Computed values

Task: estimate the r2SCAN+rVV10 result for Cu2AgK3Br8 (P-3m1).
Answer: formation enthalpy -1.03 eV/atom

Q: What does r2SCAN+rVV10 give for C38H38O4 (P-1)?
A: The formation enthalpy is -0.14 eV/atom.

Q: What does r²SCAN give for CuMgSr (C2/m)?
A: The formation enthalpy is -0.06 eV/atom.

Task: estimate the r2SCAN+U result for Ce3Na5O8 (R-3m).
Answer: formation enthalpy -2.76 eV/atom

Q: What does r²SCAN give for NpLaO2S (P3m1)?
A: The formation enthalpy is -3.30 eV/atom.

Task: estimate the r2SCAN+rVV10 result for C11H15BO3 (P-1).
Answer: formation enthalpy -0.36 eV/atom

Task: estimate the r²SCAN result for NiTiAs (P-62m).
Answer: formation enthalpy -0.80 eV/atom

Q: What does r²SCAN give for Nb2SmK3O8 (P-3m1)?
A: The formation enthalpy is -2.81 eV/atom.